First-principles data

* Ba₃SrNb₂O₉ [P6₃/mmc, no. 194]: r²SCAN calculated lowest direct band-gap energy E_dir 3.926 eV
* KCN₅O₂ [Cc, no. 9]: HSE06 calculated band gap 4.3 eV
* Ta₂Ti₅ [C2/m, no. 12]: mBEEF average volume per atom 17 A^3/atom
* AsSeBr [P63mc]: QSGW calculated lowest direct band-gap energy E_dir 2.173 eV
* Gd₂Pd₆In [P3̄m1, no. 164], -0.75% uniaxial strain along [0001]: PBEsol calculated band gap 0.0 eV
* Sr₂In₆Sn [P3̄m1, no. 164]: MACE-MPA-0 (machine-learned potential) elastic stiffness coefficient c44 6.15 GPa, VRH Poisson's ratio 0.424, speed of sound (longitudinal, polycrystalline) 2.421 km/s, transverse acoustic velocity v_T in polycrystalline form 0.877 km/s, Debye temperature from elastic constants 95.54 K
* FeNi5Pt [Imm2]: MS-PBEl D(E) averaged from about 0.2 eV below to about 0.2 eV above E_F 0.791 states/eV per atom, spin polarisation in the vicinity of the Fermi level -55.73 %, largest single-site spin moment (m_max) 2.962 μ_B
* C₁₈H₁₆N₂O₄ [P1̄, no. 2]: PBEsol+D3(BJ) (remark: doubtful) hole conductivity effective mass (directional harmonic mean) 7.090 m_0